vacancy-ordered double perovskite WCs₂Cl₆ by WC => calculated bandgap energy 0.00 eV